polar orthorhombic (Pca21) HfO2 with La on 6.25% of the cation sites and compensating vacancies on 1.56% of the O sites (clamped to the polar phase's (001) plane at +2% biaxial strain, in its own lowest orientation, one quasi-random Hf30La2O63 cell) was studied in r²SCAN (remark: not checked against measurements), where its energy relative to the polar orthorhombic Pca2_1 film equals -15.5 meV per formula unit.

A substitutional zinc dopant neighboring a substitutional bismuth dopant in Si (global-minimum configuration found for each charge state) was studied in HSE, where its lowest eigenvalue of the elastic dipole tensor in charge state -1, with the Fermi level at the VBM (positive for lattice expansion) equals 9.1 eV, its middle eigenvalue of the elastic dipole tensor, charge state -1, EF at the valence band maximum (positive for lattice expansion) equals 10.6 eV and its P1 in the -1 charge state for EF = Ev (elastic dipole principal values ordered P1 ≥ P2 ≥ P3, positive for dilatation of the crystal) equals 10.6 eV.

Within PBEsol on r2SCAN geometries, the recoil ejection of F from the surface of fluorinated monoclinic HfO2(001), with 7.6 bridging F per nm², then modified (added HF: 0.9 per nm²) (kick along the outward normal to the F atom, which has 1 F-Hf bond to the surface and is outermost, 1.06 nm² cell at 0 K) (remark: not checked against measurements) is found to have an E_removal (neutral F to infinite separation, unrelaxed) of 7.53 eV.

Osmium at the aluminum position in alpha-Al2O3 (spin-1 center in the +1 charge state, symmetry close to C1) was studied in HSE (remark: not fully relaxed), where its summed spin population Σρ(Al) equals 0.03 electrons, its summed spin population Σρ(O) equals 0.47 electrons and its summed spin population Σρ(Os) equals 1.49 electrons.